{"formula": "gamma′-TiCo3", "case": "-3% biaxial strain in the (110) plane, other dimensions held", "xc": "MEAM (force field)", "energy relative to the unstrained structure [meV/atom]": 31.86, "average in-plane stress (tensile positive) [GPa]": -15.59}